Simulation summary

Calculations on a single iridium adatom on two pseudomorphic layers of Cu on Ir(111) with transition-state theory on RPBE (remark: not checked against measurements; the adatom is metastable, as it's lower once it enters or rearranges the surface; it's partly embedded in the top layer; the added element's arrangement is assumed; the prefactor is assumed, and may be tenfold off; only a scale, as the barrier is under 3 kT) yield a per-path rate constant for hopping in the lowest-barrier direction at 400 °C of 1.2e+12 s⁻¹.
Calculations on a Cu self-adatom on Cu(111) with 25 at.% Ga in the outermost layer with transition-state theory on RPBE with r2SCAN+rVV10's prefactor (remark: not checked against measurements; the added element's arrangement is assumed) yield a per-path rate constant for hopping in the lowest-barrier direction at 25 °C of 5.8e+09 s⁻¹, a per-path rate constant for hopping in the lowest-barrier direction at 100 °C of 1.8e+10 s⁻¹ and a per-path rate constant for hopping in the lowest-barrier direction at 250 °C of 6.8e+10 s⁻¹.
With transition-state theory on PBEsol with r2SCAN+rVV10's prefactor, we obtain for a single Cu adatom on clean InP(110) (remark: the same calculation in r2SCAN+rVV10 missed its lab check on barriers; the prefactor is assumed, and may be tenfold off) a per-path rate constant for hopping in the lowest-barrier direction at 25 °C of 1.6e+06 s⁻¹, a per-path rate constant for hopping in the lowest-barrier direction at 100 °C of 2.7e+07 s⁻¹, a per-path rate constant for hopping in the lowest-barrier direction at 250 °C of 6.5e+08 s⁻¹ and a per-path rate constant for hopping in the lowest-barrier direction at 400 °C of 3.8e+09 s⁻¹.
With transition-state theory on RPBE with r2SCAN+rVV10's prefactor, we obtain for an adsorbed Ag monomer on two Ag monolayers grown pseudomorphically on W(110) (remark: not checked against measurements; a lower route may have been missed; probably depends on the cell's size; the added element's arrangement is assumed) a per-path rate constant for hopping in the lowest-barrier direction at 25 °C of 1.7e+10 s⁻¹ and a per-path rate constant for hopping in the lowest-barrier direction at 100 °C of 4.4e+10 s⁻¹.
With transition-state theory on rev-vdW-DF2 with r2SCAN+rVV10's prefactor, we obtain for one Pt atom adsorbed on Si(111) with each topmost Si atom capped by a single H (remark: the same calculation in r2SCAN+rVV10 missed its lab check on barriers; it lies within the top layers, so is no ordinary adatom) a per-path rate constant for hopping in the lowest-barrier direction at 25 °C of 23 s⁻¹, a per-path rate constant for hopping in the lowest-barrier direction at 100 °C of 3400 s⁻¹, a per-path rate constant for hopping in the lowest-barrier direction at 250 °C of 1.1e+06 s⁻¹ and a per-path rate constant for hopping in the lowest-barrier direction at 400 °C of 2.5e+07 s⁻¹.
Calculations on a single adatom of Cu on the Rh(111) substrate capped with one pseudomorphic Ir layer with transition-state theory on r2SCAN+rVV10 with PBEsol's prefactor (remark: not checked against measurements; the program warned about an electronic state; the slab's magnetism may be an artefact; the added element's arrangement is assumed) yield a per-path rate constant for hopping in the lowest-barrier direction at 25 °C of 4.5e+09 s⁻¹, a per-path rate constant for hopping in the lowest-barrier direction at 100 °C of 1.6e+10 s⁻¹ and a per-path rate constant for hopping in the lowest-barrier direction at 250 °C of 6.4e+10 s⁻¹.
With transition-state theory on r2SCAN+rVV10 with rev-vdW-DF2's prefactor, we obtain for a single W adatom on bare θ-TaN(0001), ending in Ta (remark: this method missed its lab check on barriers; the slab's magnetism may be an artefact) a per-path rate constant for hopping in the lowest-barrier direction at 25 °C of 670000 s⁻¹, a per-path rate constant for hopping in the lowest-barrier direction at 100 °C of 1.3e+07 s⁻¹, a per-path rate constant for hopping in the lowest-barrier direction at 250 °C of 3.9e+08 s⁻¹ and a per-path rate constant for hopping in the lowest-barrier direction at 400 °C of 2.6e+09 s⁻¹.
With transition-state theory on RPBE with r2SCAN+rVV10's prefactor, we obtain for a single Cu adatom on Ta(110) with Mg in a quarter of its top layer (remark: not checked against measurements; the added element's arrangement is assumed) a per-path rate constant for hopping in the lowest-barrier direction at 25 °C of 8.4 s⁻¹, a per-path rate constant for hopping in the lowest-barrier direction at 100 °C of 1700 s⁻¹, a per-path rate constant for hopping in the lowest-barrier direction at 250 °C of 740000 s⁻¹ and a per-path rate constant for hopping in the lowest-barrier direction at 400 °C of 2.2e+07 s⁻¹.
Calculations on a single Mo adatom on Ru(0001) with Ir in a quarter of its top layer with transition-state theory on PBEsol with r2SCAN+rVV10's prefactor (remark: not checked against measurements; the added element's arrangement is assumed) yield a per-path rate constant for hopping in the lowest-barrier direction at 25 °C of 26 s⁻¹, a per-path rate constant for hopping in the lowest-barrier direction at 100 °C of 4300 s⁻¹, a per-path rate constant for hopping in the lowest-barrier direction at 250 °C of 1.5e+06 s⁻¹ and a per-path rate constant for hopping in the lowest-barrier direction at 400 °C of 3.8e+07 s⁻¹.
Calculations on a single P atom adsorbed on Mo(110) with transition-state theory on PBEsol with r2SCAN+rVV10's prefactor (remark: the same calculation in r2SCAN+rVV10 missed its lab check on barriers) yield a per-path rate constant for hopping in the lowest-barrier direction at 25 °C of 0.021 s⁻¹, a per-path rate constant for hopping in the lowest-barrier direction at 100 °C of 16 s⁻¹, a per-path rate constant for hopping in the lowest-barrier direction at 250 °C of 29000 s⁻¹ and a per-path rate constant for hopping in the lowest-barrier direction at 400 °C of 1.9e+06 s⁻¹.
With transition-state theory on RPBE, we obtain for a single Ni atom adsorbed on Co(0001) (remark: the same calculation in r2SCAN+rVV10 missed its lab check on barriers) a per-path rate constant for hopping in the lowest-barrier direction at 25 °C of 1e+10 s⁻¹, a per-path rate constant for hopping in the lowest-barrier direction at 100 °C of 3.2e+10 s⁻¹ and a per-path rate constant for hopping in the lowest-barrier direction at 250 °C of 1.1e+11 s⁻¹.
Calculations on an isolated Ir adatom on clean β-Si₃N₄(0001) with transition-state theory on HSE06//r2SCAN+rVV10 with r2SCAN+rVV10's prefactor (remark: the same calculation in r2SCAN+rVV10 missed its lab check on barriers; the surface is metastable, as it has a lower form) yield a per-path rate constant for hopping in the lowest-barrier direction at 25 °C of 1.2e-30 s⁻¹, a per-path rate constant for hopping in the lowest-barrier direction at 100 °C of 4.2e-22 s⁻¹, a per-path rate constant for hopping in the lowest-barrier direction at 250 °C of 2.3e-12 s⁻¹ and a per-path rate constant for hopping in the lowest-barrier direction at 400 °C of 5.9e-07 s⁻¹.
Calculations on a single Hf atom adsorbed on Ni(111) with transition-state theory on RPBE (remark: the same calculation in r2SCAN+rVV10 missed its lab check on barriers; only a scale, as the barrier is under 3 kT) yield a per-path rate constant for hopping in the lowest-barrier direction at 250 °C of 1.6e+11 s⁻¹ and a per-path rate constant for hopping in the lowest-barrier direction at 400 °C of 2.7e+11 s⁻¹.
With transition-state theory on r2SCAN+rVV10, we obtain for a single Mo adatom supported on a MoSe₂ monolayer sheet (remark: this method missed its lab check on barriers; functionals disagree on its spin) a per-path rate constant for hopping in the lowest-barrier direction at 25 °C of 1.1e+10 s⁻¹, a per-path rate constant for hopping in the lowest-barrier direction at 100 °C of 3.1e+10 s⁻¹ and a per-path rate constant for hopping in the lowest-barrier direction at 250 °C of 1.1e+11 s⁻¹.